First-principles data

aqueous cleavage of the Si-Cl bond of Si(OSiH3)(OH)2-Cl (a cluster model of SiO2 with leftover Cl) by HF, 3 extra explicit H2O, [etchant] = 1 M, associative pathway
functional: ωB97M-V/C-PCM//B3LYP-D4
remark: this method missed its lab check
reactant-complex free energy at 25 °C, referenced to the free reactants: 27.9 kJ mol⁻¹
Gibbs free energy of the first transition state (Si-F bond formation and 2 H transfers) relative to the separated reactants at 25 °C: 47.7 kJ mol⁻¹
free energy ΔG of the reaction intermediate referenced to infinitely separated reactants (adduct, 25 °C): 23.9 kJ mol⁻¹
Gibbs free energy change ΔG on going from the separated reactants to the second TS (Si–Cl scission) at 25 °C: 23.1 kJ mol⁻¹
ΔGPC relative to isolated reactants (T = 25 °C): -24.0 kJ mol⁻¹

the reaction Si(CH3)(OCH(CH2N(CH3)2)(CH3))* → dmap* + SiCH3* on Cu(111), dmap: 1-dimethylamino-2-propoxide
functional: harmonic transition-state theory on optB88-vdW//rev-vdW-DF2
remark: the same calculation in rev-vdW-DF2 missed its lab check on barriers
log₁₀ of the forward rate constant kf (s⁻¹) at 200 °C: -0.9
log₁₀ of the forward rate constant kf (s⁻¹) at 300 °C: 1.5
log₁₀ of the forward rate constant kf (s⁻¹) at 400 °C: 3.2
lg(k_rev/s⁻¹) at 300 °C, site-normalised, unit coverages: 7.8

interstitial C at the (10 -6 -4 1)/(8 -6 -2 -9) asymmetric grain boundary (70°) of hcp Ru, site no. 79 of 94 in order of increasing energy from a machine-learning potential, 0.99 solutes per nm²
functional: LAK + Landauer transport
remark: the same calculation in r2SCAN missed its lab check on pure metals' clean boundaries
solute-induced increase in specific grain boundary resistance: 0.052 fΩ m²
resistance–area product (RA): 0.817 fΩ m²
average reflection probability R for electrons incident from the (10 -6 -4 1) grain: 53.6 %
average reflection probability R for electrons incident from the (8 -6 -2 -9) grain: 59.1 %
Landauer conductance per unit area: 0.6896 ×10¹⁵ S/m²

loss of SH from La(SH)2 to give La(SH) in the gas phase
functional: r2SCAN-D4//ωB97X-D3(BJ)
remark: not checked against measurements
dissociation energy at 0 K: 3.75 eV

OH-terminated amorphous SiO2 (4.1 OH nm⁻²), reaction O-H* + Ru(tmm)(CO)3 → O-Ru(CO)3(tmm·H)* (Ru(tmm)(CO)3 = tricarbonyl(trimethylenemethane)ruthenium) at a full inhibitor layer of (3-aminopropyl)triethoxysilane (bound by APTES + H* → SiC7H18NO2* + C2H6O; 1.4 per nm²), less one molecule per cell,, 1.45 nm² supercell, gas pressure 10 Pa
functional: transition-state theory on ωB97M-V//r2SCAN+rVV10
remark: not checked against measurements; from a constrained structure, not a true saddle; one patch of a glass that a learned potential made; the slab has a lower form; with estimated vibrations
Arrhenius activation energy for reaction from the adsorbed state (250 °C): 1.46 eV
common logarithm of the forward reaction rate coefficient (per second, from the adsorbed state) at 250 °C: -2.2
log10(k_rev/s⁻¹) at 250 °C: -2.9
base-10 logarithm of the per-site forward rate in s⁻¹ at 250 °C, assuming no reverse reaction: -8.9

AlN(0001) with 75% NH2 and 25% NH3 on the top-layer Al sites, surface N atom (bonded to 2 H and Al, and to Al of the adsorbate; accepting an H bond from N, donating 2 H bonds to N; 0.1 Å above the adsorbate-free surface's top heavy atom) beside intact adsorbed AlMe3, at a coverage of 1.00/nm²
functional: r2SCAN ΔSCF on r2SCAN+rVV10 geometries
remark: its lab check passed, but had no case like this; the slab has an unscreened polarization field; the slab's own field lowers the top's lines by roughly 0.55 eV against the substrate's
binding energy Eb of the nitrogen 1s level with respect to the vacuum level of the surface without adsorbates (calibrated to one measured line): 401.96 eV
XPS chemical shift of N 1s from the substrate component: 1.26 eV
ΔBE_initial(N 1s) vs. substrate peak: 0.61 eV

the product complex of the gas-phase ligand exchange Rh(CH2CHCH2)(CO)2 + SiH3N(CH3)2 → Rh(N(CH3)2)(CO)2 + SiH3CH2CHCH2, singlet
functional: ωB97X-D3(BJ)
entropy change from the isolated reactants at 298 K and 1 bar: -200.5 J/(mol K)
overall charge on the first reactant's atoms by Hirshfeld (stockholder) partitioning: 0.26 e

a-InGaZnO4 obtained at a quenching rate of 3 K ps⁻¹, In atom (bonded to 6 O; 3.24 Å from the defect) at interstitial H (charge -1; as H on metal; nearest metals In at 1.8 Å, Ga at 2.7 Å, Zn at 2.9 Å, Ga at 2.9 Å and In at 2.9 Å)
functional: DFT (r2SCAN)
remark: not checked against measurements; a learned potential made the glass; usually not the lowest form at this charge; includes a lasting rearrangement of the glass; without the cell's charged background, about 0.2 eV higher per unit of positive charge; with the core hole its sign may differ
initial-state chemical shift of the In 1s binding energy from its mean in the defect-free film: -0.29 eV
initial-state ΔBE(In 1s) vs. the same atom without the defect: 0.06 eV

HF-treated amorphous Al2O3 (bare before treatment, 14.4 HF/nm² adsorbed), reaction HF(g) → HF(surface, split or whole), 1.11 nm² surface cell
functional: HSE06//r2SCAN+rVV10
remark: not checked against measurements; a rebuilt layer, which a real surface needn't reach; one patch of a glass that a learned potential made; the slab may be too thin
average reaction energy from zero to this coverage: -1.26 eV
ΔEr averaged over the coverage interval starting at 9.9 nm⁻² and ending at this coverage: -1.00 eV

the gas-phase ligand exchange WCl6 + SiH2Cl2 → WHCl5 + SiHCl3
functional: ωB97M-V//ωB97X-D3(BJ)
remark: not checked against measurements
H(TS) − H(separated reactants) at 298 K on the singlet (S = 0) surface: 83.2 kJ mol⁻¹

SiO2/Si(110) interface, Si dangling bond (backed by three Si, a centre of the Pb family) near the interface, distance from interface 1 into the Si: 1.0 Å
functional: DFT (r2SCAN)
remark: one site in one model; one charge is only metastable; the same calculation in HSE06 failed its lab check
energy of the +1/0 charge transition level above the valence-band maximum of silicon: -0.13 eV

ordered Hf0.5Zr0.5O2 (#2), Er at the Zr position, ordered phase of the alloy, optimal growth conditions for incorporation, chemical potentials of -8.1 eV (Er) and -9.04 eV (Zr) relative to their elemental references
functional: r2SCAN with HSE06 band edges + a polaron self-interaction correction
remark: the guest's 4f shell is frozen; not checked against measurements
E_f(q = 0, EF = E_VBM): 1.82 eV

the gas-phase reaction RuO4 + Si(OH)(NH2)3 → RuO3(OSi(NH2)3)(OH), second reactant: a molecular model of a silanol on nitride; surface modeled: silicon nitride
functional: ωB97X-D3(BJ)
remark: a species has a lower, rearranged form
ΔSr(T = 298 K, P = 1 bar): -167.2 J/(mol K)
zero-point energy correction to the reaction enthalpy: 7.2 kJ mol⁻¹

gaseous Rh(OMe)3⁻, doublet, anion of: trimethoxorhodium
functional: ωB97X-D3(BJ)
zero-point energy correction: 3.353 eV

Rh_4/O-TiN(111) (full O layer on the next N sites)
functional: r2SCAN+rVV10
remark: an idealized termination; this method missed its lab check; reactions weren't searched for, so a lower one may exist
ΔE (surface-bond-breaking vs lowest-energy intact configuration): -0.29 eV

bare Mo(110) surface, reaction [C2H5O]* + Ru(EtCp)2 → EtCp* + [C2H5O]Ru(EtCp) (Ru(EtCp)2 = bis(ethylcyclopentadienyl)ruthenium) at a full inhibitor layer of ethanol (bound by EtOH → C2H5O* + ½ H2; 5.9 per nm²), less one molecule per cell,, 1.54 nm² supercell, gas pressure 10 Pa
functional: transition-state theory on r2SCAN+rVV10
remark: not checked against measurements; a lower path may exist; from a constrained structure, not a true saddle; the reference layer relaxed to a lower form; with estimated vibrations
log10 of the first-order pre-exponential factor for reaction of the adsorbed species in s⁻¹ at 250 °C: 12.9
common logarithm of the forward reaction rate coefficient (per second, from the adsorbed state) at 250 °C: -27.3

cubic dysprosium(III) oxide, Y at the Dy position, substitutional site 8a, coordination number 6 with O ligands, mean bond length at the site 2.28 Å
functional: DFT (r2SCAN)
remark: this charge state isn't settled
nearest-neighbour Y–O distance, charge state +1: 2.21 Å
Δr(Y) from the lattice site, q = +1: 0.09 Å

(001) face of silicon (2×1 structure, rest of the surface covered with H), band of the bend of OH bonded to Ge (one mode per cell) at the reacting site after the step H2O(g) → OH* + H* (at the two atoms of one dimer (bare Ge and bare Ge)), cell area 2.4 nm²
functional: r2SCAN+rVV10
remark: not checked against measurements; this method's intensities are noisy on Si and Ge, and weak ones by twofold or more; the product may have lower forms
infrared intensity I⊥ (per cell, field perpendicular to the surface plane): 35 km/mol

a-Si3N4 (F: 4.3 nm⁻², NH: 4.3 nm⁻²), reaction Ru(tmm)(CO)3 → RuC7H6O3* (in which the surface's Si-N bond parts; Ru(tmm)(CO)3 = tricarbonyl(trimethylenemethane)ruthenium), 1.16 nm² supercell
functional: r2SCAN+rVV10
remark: this method missed its lab check on barriers; its edge-sharing tetrahedra may be unusually reactive; one patch of a glass that a learned potential made; the slab has a lower form
reaction barrier from the adsorbed state: 1.99 eV
transition-state energy relative to the separated reactants: 1.31 eV

dissociative electron ionisation of isolated Al(NCO) (products: Al, NCO⁺, 2 e⁻)
functional: B2GP-PLYP-D3(BJ)//ωB97X-D3(BJ)
remark: not checked against measurements
0 K thermochemical limit for the reaction: 17.09 eV

wz-Al0.67Sc0.33N with a cation-site Y concentration of 16.7%, (0001) monodomain film, in-plane biaxial strain +3%, a single quasi-random Al24Sc16Y8N48 configuration
functional: r2SCAN+rVV10
remark: not checked against measurements
piezoelectric coefficient e33: 3.95 C m⁻²
piezoelectric coefficient e31: -0.74 C m⁻²
piezoelectric coefficient e15: -0.07 C m⁻²
clamped-film piezoelectric coefficient e31,f: -4.32 C m⁻²

polar orthorhombic Hf0.5Zr0.5O2 (space group 29) with a cation-site Ce fraction of 9.38%, zero stress, one Zr15Hf14Ce3O64 SQS supercell, coherent switching, oxygen moving across the cation planes, Pbcm pathway
functional: HSE06 on r2SCAN+rVV10 geometries
calculated band gap (at the transition state): 3.9 eV

gas-phase reaction BiPh3 + NH3 → BiPh2(NH2) + C6H6
functional: transition-state theory on CCSD(T)//PBE0-D3(BJ)
remark: not checked against measurements; the barrier from the reactants' complex may be much higher
log10 of the reaction frequency per molecule (s⁻¹) in 100 Pa of co-reactant at 200 °C: -15.9
log10 of the reaction frequency per molecule (s⁻¹) in 100 Pa of co-reactant at 300 °C: -12.7
log10 of the reaction frequency per molecule (s⁻¹) in 100 Pa of co-reactant at 400 °C: -10.4

gas-phase reaction AsH2I → AsH2 + I
functional: a collision-limit estimate on ωB97M(2)//PBE0-D3(BJ)
remark: not checked against measurements
common logarithm of an upper bound on the high-pressure-limit rate constant in s⁻¹ at 200 °C: -6.4
common logarithm of an upper bound on the high-pressure-limit rate constant in s⁻¹ at 300 °C: -2.5
common logarithm of an upper bound on the high-pressure-limit rate constant in s⁻¹ at 400 °C: 0.2